Simulation summary

Q: What does r²SCAN give for an O atom (bonded to 3 In and 1 Zn; 2.56 Å from the defect) at an O vacancy (charge +2; the missing O was bonded to 2 In and 1 Zn; nearest metals Zn at 2.1 Å, In at 2.5 Å, In at 2.5 Å, Zn at 2.6 Å and In at 3.4 Å) in amorphous ternary oxide containing indium and zinc in a mole ratio of 5 to 1 (remark: such values missed their lab check; a learned potential made the glass; the sign means little, as η is near 1)?
A: The C_Q (e²qQ/h) of ¹⁷O is 1.20 MHz and the η (EFG) is 0.94.

Task: estimate the G0W0@ωB97X-D3(BJ)//ωB97X-D3(BJ) result for gaseous CuCl(PH3) (name: chloro(phosphine)copper) (remark: not checked against measurements).
Answer: BE of occupied level 7 (levels counted from the highest, degeneracies grouped) 15.7 eV, BE of occupied level 8 (levels counted from the highest, degeneracies grouped) 22.7 eV and BE of occupied level 9 (levels counted from the highest, degeneracies grouped) 22.8 eV